Calculated properties

ordered Hf$_{1.5}$Ti$_{1.5}$CN$_2$ (space group Cm), neutral vacant Hf site (next to 3 C and 3 N), supercell of 36 atoms; r2SCAN+SOC; electronic density of states near the Fermi level (within about 0.4 eV) 0.237 states/eV per atom
Ge$_2$BiSbTe$_4$Se (space group Cm); DFT-PBEsol; Te–neighbour distance averaged over the 4 closest atoms 2.981 Å; Se–neighbour distance averaged over the 4 closest atoms 2.854 Å
211 MAX phase Ti$_2$AlC, neutral antisite Al on the Ti sublattice, supercell of 32 atoms; DFT-PBE; electronic density of states near the Fermi level (within about 0.4 eV) 0.408 states/eV per atom
InSb$_3$Te$_6$ (space group Cm), 2D sheet, 2-layer; r2SCAN+D3(BJ) (remark: doubtful); valence band maximum below the vacuum level 5.10 eV
Ga2AlSbAs2 (space group Imm2), In substituting for Ga (next to 4 As), 1 in 10; DFT-PBEsol; lattice parameter a 4.139 Å; unit-cell parameter b 4.139 Å; c-axis length 17.57 Å; average distance from the dopant site to its 4 nearest neighbors 2.632 Å; relative change in volume per atom 1.406 %
lithium oxide Li$_2$O (space group Fm$\bar{3}$m), (1 1 1)-oriented surface, 13.4 Å thick film; DFT-PBE; valence band maximum below the vacuum level 3.94 eV
K2Al2ZrO6 (space group R-3m); MACE-MPA-0 (machine-learned potential); cell volume per atom 16.4 A^3/atom
Cu3Au-type Ag$_3$Au, neutral vacant Ag site, supercell of 32 atoms; DFT-PBE (remark: doubtful); electronic density of states near the Fermi level (within about 0.4 eV) 0.268 states/eV per atom
cubic SrHfO3 (space group Pm-3m); hybrid DFT (HSE06); calculated bandgap energy 5.23 eV; vs experiment: band gap 6.1 eV (cubic perovskite)
thortveitite-type Sc$_2$Si$_2$O$_7$, In substituting for Sc, site fraction 1/6; DFT-PBE; substitutional energy 5.11 eV
ordered Cs$_{0.5}$Rb$_{0.5}$Cl$_{0.5}$Br$_{0.5}$ (space group P4mm); DFT-PBEsol; static dielectric constant ε$_0$ 8.3
TaAg intermetallic (space group P4/nmm), (0 0 1)-oriented surface, 6.0 Å thick film; DFT (r2SCAN); electronic density of states near the Fermi level (within about 0.2 eV) 1.782 states/eV per atom
ScNbGa$_2$ intermetallic (space group P4/mmm), (1 1 0)-oriented surface, 10.2 Å thick film; MACE-MPA-0 (machine-learned potential); specific surface energy 1.29 J m-2
MnP-type WP (space group Pnma), neutral H interstitial, 32-atom cell; DFT-PBE; electronic density of states near the Fermi level (within about 0.4 eV) 0.473 states/eV per atom
magnesium tin oxide MgSn$_3$O$_4$ (space group I4mm), 2D sheet, 1 monolayer; rev-vdW-DF2 (remark: doubtful); EA 2.94 eV
Al$_7$SnTe$_2$Se$_2$S$_4$ (space group P3m1), dopants close together; PBE+D3(BJ) (remark: doubtful); pair binding energy (negative = bound) 0.530 eV